First-principles data

crystal; symmetry; theory; electron mass (in the ab plane) [m_e]; electron mass (along c) [m_e]
Sc2S3; R-3c, rhombohedral; DFT-r2SCAN; 1.2; 2.2